Q: What does RPBE + transition-state theory with r²SCAN vibrations give for Al8 Mo3 in C2/m, #12 (0.2 at.% excess Al, monoclinic angle β = 101°) (remark: the same calculation in r2SCAN missed its lab check on diffusion in compounds; a lower path may exist)?
A: The Arrhenius activation energy at 300 °C of the net-transport (not tracer) diffusivity of Mo (along a) is 4.29 eV, the log10 of the net-transport (not tracer) diffusivity of Mo in cm²/s at 100 °C (along a) is -60.0, the log10 of the net-transport (not tracer) diffusivity of Mo in cm²/s at 300 °C (along a) is -39.8 and the log10 of the net-transport (not tracer) diffusivity of Mo in cm²/s at 400 °C (along a) is -34.2.

Task: estimate the r²SCAN + transition-state theory with r²SCAN vibrations result for pentamolybdenum trisilicide in I4/mcm, #140 (stoichiometric composition) (remark: this method missed its lab check on diffusion in compounds; a lower path may exist).
Answer: Arrhenius activation energy at 300 °C of the net-transport (not tracer) diffusivity of Mo (along c) 3.24 eV, log10 of the net-transport (not tracer) diffusivity of Mo in cm²/s at 100 °C (along c) -44.7, log10 of the net-transport (not tracer) diffusivity of Mo in cm²/s at 300 °C (along c) -29.4, log10 of the net-transport (not tracer) diffusivity of Mo in cm²/s at 400 °C (along c) -25.2, prefactor of the net-transport (not tracer) diffusivity of Mo (along c) 0.1 cm²/s and activation volume of the net-transport (not tracer) diffusivity of Mo (along c) 0.43 atomic volumes